First-principles data

crystal, space group, case, functional, calculated direct band gap [eV]
monoclinic Pb₃CdSeTe₃(010), "Cm, #8", film 6.6 angstroms in thickness, HISS, 1.136